Computed values

| crystal | symmetry | system | method | remark | result |
|---|---|---|---|---|---|
| Hf2Zr3N5 | I4/mmm | - | PBEsol | - | elastic constant C33 616.1 GPa; elastic constant C44 129.5 GPa; Poisson's ratio (Hill average) 0.243; longitudinal speed of sound in a polycrystal 7.095 km/s; transverse speed of sound in a polycrystal 4.133 km/s; elastic Debye temperature 602.4 K |
| VPt$_7$Ge$_2$ | I4/mmm, tetragonal | W-for-vanadium substitution (W$_\text{V}$), 1 in 5 | PBEsol | - | density of states within about 0.4 eV of the Fermi level 0.560 states/eV per atom; spin polarisation near the Fermi level 18.47 %; net spin moment of the cell 4.29 μB; largest spin moment on one atom 0.987 μB |
| β-RbCrCl$_3$ | - | (100) surface, 18.0 Å film | PBEsol | not the ground state | net moment 0.80 μB per atom |
| Ge3STe2 | P1 | neutral Te vacancy (site 1 of 4), 48-atom cell, from the pure elements | BEEF-vdW | doubtful: it includes the strain energy of another functional's geometry | defect formation energy 0.67 eV |
| epsilon-HFeO$_2$ | - | (100) surface, 8.3 Å film | HSE06 | - | largest spin moment on one atom 4.258 μB |
| Mg$_2$TaN$_3$ | C2/c, monoclinic | (110) surface, 14.9 Å film | BLYP | - | calculated band gap 1.95 eV |
| RbLaTl2Br6 | #146 | substitutional selenium impurity at the bromine site (2-fold site), 16.7% Se | SCAN+rVV10 | - | net spin moment of the cell 1 μB; largest spin moment on one atom 0.345 μB |
| ThTl$_2$F$_6$ | P$\bar{6}$2m, hexagonal | neutral Tl interstitial (Tl$_\text{i}$), 27-atom cell | BEEF-vdW | doubtful: the k-mesh, or the interpolation on it, may be too coarse | net spin moment of the cell 0.331 μB; largest spin moment on one atom 0.040 μB |
| MnFe$_2$Ga$_3$ | Cmmm, orthorhombic | Zn-for-Fe substitution (Zn$_\text{Fe}$), 1 in 12 | HSE06 | - | density of states within about 0.4 eV of the Fermi level 0.250 states/eV per atom; spin polarisation near the Fermi level 5.75 %; net spin moment of the cell 2.902 μB; largest spin moment on one atom 3.927 μB |
| BaSr$_4$Ca$_8$ | C2/m, monoclinic | (110) surface, 15.5 Å film | r2SCAN | - | mean distance to the nearest neighbour 3.950 Å; distance between the film's outermost nuclei 15.02 Å; shortest distance between two atoms 3.840 Å |
| Ba$_2$CaMoO$_6$ | C2/m, monoclinic | (010) surface, 5.9 Å film | HSE06 | - | ionization potential 5.65 eV |
| AgIn$_5$ | - | slab model of the (110) surface, about 9 Å thick, with Cd for the outermost In | HSE06 | - | calculated band gap 0.00 eV |
| Hf$_3$TaS$_4$Se$_4$ | Cm, monoclinic | neutral Se-on-S antisite (Se$_\text{S}$) (site 2 of 4), 24-atom cell | HSE06+D3(BJ) | - | density of states within about 0.4 eV of the Fermi level 0.209 states/eV per atom |
| La$_3$FeO$_6$ | Cmc2$_1$, orthorhombic | - | MS2 | doubtful: the moment doesn't fit the electron count, so bands are partly filled on this k-mesh | calculated widest gap near the Fermi level 0.475 eV; calculated gap between filled and empty levels 0.000 eV |
| In3Al2P5 | Cm | (010) surface, 4.0 Å film | PBEsol | - | ionization potential 5.66 eV |
| CsSrBr3 | R3c | (11-20) surface, 12.5 Å film | r2SCAN | doubtful: it includes the strain energy of another functional's geometry | surface energy 0.23 J/m² |
| ordered Mg$_{0.5}$Zn$_{0.5}$S$_{0.5}$Se$_{0.5}$ | P6$_3$mc, hexagonal | (10$\bar{1}$0) surface, 3.5 Å film | PBEsol | - | surface energy 0.40 J/m² |
| TiNiAl$_2$ | P3m1, trigonal | (11$\bar{2}$0) surface, 5.6 Å film | PBEsol | - | surface energy 1.57 J/m² |
| Sr3Al2SnO9 | P-3m1 | neutral O interstitial, 45-atom cell, from the pure elements | PBEsol | - | defect formation energy 1.75 eV |
| BaAuZnGa2 | I-4m2 | (100) surface, 6.9 Å film | PBEsol | - | work function 3.37 eV |
| CaAu$_2$Al | Pnma, orthorhombic | (100) surface, 7.5 Å film | HSE06 | - | work function 4.12 eV |
| FrNaH$_2$ | P4/nmm, tetragonal | (100) surface, 13.5 Å film | r2SCAN | - | electron affinity 0.74 eV |
| ordered Cd$_{0.4}$Hg$_{0.6}$S$_{0.4}$Te$_{0.6}$ | R3m, rhombohedral | (11$\bar{2}$0) surface, 4.4 Å film | PBEsol | - | surface energy 0.16 J/m² |
| Ba$_3$Ag$_7$In$_2$ | R$\bar{3}$m, rhombohedral | - | PET-OMat-S (machine-learned potential) | - | bulk modulus 33 GPa |
| Mg$_5$In$_2$Sn$_2$ | C2/m, monoclinic | (001) surface, 12.4 Å film | r2SCAN | - | density of states within about 0.2 eV of the Fermi level 0.372 states/eV per atom |
| Cu2Ni3Sn2 | Cm | (010) surface, 5.8 Å film | HISS | doubtful: it includes the strain energy of another functional's geometry | surface energy 1.10 J/m² |
| CaScTaIr2 | - | (100) film, about 9 Å thick, with Ru for the outermost Ir | r2SCAN | - | work function 3.63 eV |
| RhO$_2$ | Pa$\bar{3}$, cubic | (110) surface, 10.2 Å film | r2SCAN | - | work function 5.68 eV |
| CaPd4Sn2 | I4/mcm | - | optPBE-vdW | - | density of states within about 0.4 eV of the Fermi level 0.408 states/eV per atom |
| SrAgCu | - | slab model of the (11$\bar{2}$0) surface, about 11 Å thick, with Pd for the outermost Ag | HSE06 | - | calculated band gap 0.00 eV |
| La$_3$Pt$_2$NiSn$_3$ | - | slab model of the (10$\bar{1}$0) surface, about 13 Å thick (on the ordered crystal's own axes), with Lu for the outermost La | HSE06 | - | density of states within about 0.2 eV of the Fermi level 0.402 states/eV per atom |
| VMo$_4$Si$_3$ | I4/mcm, tetragonal | (101) surface, 4.3 Å film | SevenNet-l3i5 (machine-learned potential) | - | surface energy 1.89 J/m² |